DFT results

With r²SCAN, we obtain for Ca1 Cd2 In1 (Cmcm) a real dielectric function ε$_{1}$(633 nm) of -5.3 and an imaginary dielectric function ε$_{2}$(633 nm) of 33. Calculations on C$_{11}$H$_{12}$N$_{4}$ (C2/c) with r²SCAN+rVV10 yield a formation enthalpy of 0.01 eV/atom. With HSE, we obtain for Rb2Tl2GeO4 (P21/m) a theoretical smallest valence-to-conduction band separation at the same k-point of 2.47 eV, a theoretical band gap with SOC of 2.38 eV and a theoretical SOC-corrected minimum direct gap of 2.41 eV. With r²SCAN, we obtain for Ca6 Ge1 In5 (Cmmm) an interband contribution to ε$_{2}$ at 0.5 eV of 62, an interband contribution to ε$_{2}$ at 0.75 eV of 47, an interband contribution to ε$_{2}$ at 1 eV of 29, an interband contribution to ε$_{2}$ at 1.25 eV of 28, an interband contribution to ε$_{2}$ at 1.5 eV of 20 and an interband contribution to ε$_{2}$ at 2 eV of 11. With r²SCAN, we obtain for Al1 Mg1 Pd4 Sc2 (P4/mmm) a ħω_p of 5.85 eV, a √⟨v_F²⟩ of 6.45 ×10⁵ m/s, a ρλ of 9.62 ×10⁻¹⁶ Ω m², an ω$_{p}$,min of 5.75 eV, a Drude plasma energy (maximum over directions) of 5.91 eV and a ρ × λ (best axis) of 9.59 ×10⁻¹⁶ Ω m². With r²SCAN, we obtain for Y2RhPt3Ge4 (P-4m2) a Fermi-level density of states g(E$_{F}$) in the presence of SOC of 0.46 per eV per atom. With r²SCAN, we obtain for B1 C1 Co1 Hf1 (P4/nmm) an average QTAIM charge of Hf of 2.10 e, an average QTAIM charge of Co of -0.16 e, an average QTAIM charge of B of 0.30 e and an average QTAIM charge of C of -2.24 e. With r²SCAN, we obtain for Sr2MgCu2 (P4/mbm) a real dielectric function ε$_{1}$(633 nm) of -12 and an imaginary dielectric function ε$_{2}$(633 nm) of 7.9.